When the aqueous cleavage of the Si-O bond of SiH3-OSiH3 (a cluster model of hydrogen silsesquioxane) by acid hydrolysis with H3O⁺ (3 additional explicit H₂O, etchant at 1 mol L⁻¹, associative reaction path) is calculated with DLPNO-CCSD(T)/CBS//B3LYP-D4 plus ωB97M-V/SMD solvation (remark: this method missed its lab check; probably too high, as the hydronium must stay beside the bond), the maximum Gibbs energy rise from the reactants or any minimum to a later transition state at 25 °C is 78.3 kJ mol⁻¹ and the common logarithm of the transition-state theory (TST) rate per bond per second in 1 molar etchant at 25 °C is -0.9. When a Mg interstitial defect (Mg_i) in Al3N4Y in Cm (ordered phase of the alloy) is calculated with r2SCAN with HSE06 band edges (remark: a lower state may be missing; a further charge may be stable), the highest thermodynamically stable charge state is 2 e and the lowest stable charge state q is 0.00 e. We ran r2SCAN+rVV10 on aniline adsorbed on Si(110):H with one Si–H bond per top-layer atom (1.25 nm² supercell) (remark: not checked against measurements) and found that its adsorption energy for molecular (undissociated) adsorption, negative if favorable is -0.49 eV. When an adatom of lithium on the L12 Al3Li(111) surface terminated by both aluminum and lithium (topmost atoms moved to the most favorable positions found, as-cut periodicity retained) is calculated with r2SCAN + transition-state theory with r2SCAN vibrations (remark: this method missed its lab check on pure metals' adatoms; this form of the face wouldn't be stable in equilibrium), the log10 of the defect diffusivity along [10-1] in cm²/s at 300 °C is -4.5. When the aqueous cleavage of the Si-B bond of Si(OH)3-BH3⁻ (a cluster model of boron-doped silicon) by HF (direct mechanism with no adduct intermediate, 3 additional explicit waters, etchant concentration 1 mol/L) is calculated with r2SCAN-D4/SMD//B3LYP-D4 (remark: this method missed its lab check), the maximum Gibbs energy rise from the reactants or any minimum to a later transition state at 25 °C is 58.5 kJ mol⁻¹ and the common logarithm of the transition-state theory (TST) rate per bond per second in 1 molar etchant at 25 °C is 2.5. When a Ga atom (bonded to 4 O; 3.71 Å from the defect) at an O vacancy holding one H (charge +1; as H on metal; the missing O was bonded to 3 In; nearest metals In at 2.0 Å, In at 2.3 Å, In at 2.5 Å, Zn at 3.6 Å and In at 3.7 Å) in amorphous InGaZnO_x (In/Ga/Zn molar ratio 3/1/2) is calculated with r2SCAN (remark: not checked against measurements; a learned potential made the glass; without the cell's charged background, about 0.2 eV higher per unit of positive charge; with the core hole its sign may differ), the initial-state contribution to the Ga 1s binding energy shift from the average over Ga atoms in the defect-free film is -0.13 eV and the initial-state gallium 1s core-electron binding energy minus that of the same atom without the defect is 0.11 eV. We ran PBEsol on halite-type AlN with lanthanum replacing 4.17% of the host cations (relaxed lattice parameters and positions (zero stress), one Al46La2N48 SQS, no configurational averaging) (remark: the same calculation in HSE06 missed its lab check) and found that its calculated band gap (counting any defect levels) is 3.88 eV. When the gas-phase dissociative electron attachment e⁻ + AcOtBu → (CH3)3COC(O)CH2⁻ + H (parent molecule: tert-butyl acetate) is calculated with PBE0-D3(BJ)//ωB97X-D3(BJ) (remark: not checked against measurements), the thermochemical threshold at 0 K is 2.48 eV. When the reaction Ru(EtCp)(dmpd) → Ru(EtCp)* + dmpd* (Ru(EtCp)(dmpd) = (2,4-dimethylpentadienyl)(ethylcyclopentadienyl)ruthenium) at a full inhibitor layer of trimethoxy(propyl)silane (bound by Si(nPr)(OMe)3 → SiC5H13O2* + CH3O*; 1.7 per nm²) on bare TiN(100) surface (1.78 nm² periodic slab, gas held at 10 Pa) is calculated with transition-state theory on optB88-vdW//r2SCAN+rVV10 (remark: not checked against measurements; a structure isn't fully relaxed; from a constrained structure, not a true saddle; its electronic state is in doubt; the final products' energy is unknown; with estimated vibrations), the log10 of the site-normalised net rate (s⁻¹) at 150 °C, parallel reactions not considered is -53.0, the log10 of the site-normalised net rate (s⁻¹) at 250 °C, parallel reactions not considered is -43.1 and the log10 of the site-normalised net rate (s⁻¹) at 350 °C, parallel reactions not considered is -36.4. When an H that isn't a hydroxyl's at an O vacancy holding one H (charge 0; with one electron trapped on metals) in amorphous InGaZnO_x (In/Ga/Zn molar ratio 1/1/4) is calculated with r2SCAN (remark: not checked against measurements; a learned potential made the glass; such forms are almost never the stable ones; some sites may ionize in a larger cell), the A_iso(¹H) (avg. of 4 sites) is 58 MHz, the A_iso(¹H) (min. of 4 sites) is 6 MHz, the A_iso(¹H) (maximum of 4 sites) is 124 MHz and the 1σ width of the distribution of ¹H isotropic hyperfine couplings over 4 sites is 54 MHz. When substitutional Si on the Zr site (Si_Zr) in ordered Hf0.5Zr0.5O2 in P-1 (ordered phase of the alloy) is calculated with HSE06 (remark: the host's gap may be too narrow), the acceptor ionization energy (0/-) is 4.70 eV, the Ec − ε(0/-) is 0.75 eV, the ε(-/2-) − Ev is 4.96 eV and the Ec − ε(-/2-) is 0.49 eV. When substitutional Y on the Nb site (Y_Nb) in ferroelectric LiNbO3 in R3c (under the most favourable growth conditions for the dopant, Δμ_Y = -8.67 eV and Δμ_Nb = -7.72 eV relative to the elemental phases) is calculated with r2SCAN with HSE06 band edges (remark: not checked against measurements), the E_f(q = +4, EF = E_VBM) is -0.29 eV, the E_f(q = +3, EF = E_VBM) is 1.15 eV, the E_f(q = +2, EF = E_VBM) is 1.85 eV, the E_f(q = +1, EF = E_VBM) is 3.39 eV, the E_f(q = 0, EF = E_VBM) is 4.96 eV and the E_f(q = -2, EF = E_VBM) is 7.09 eV.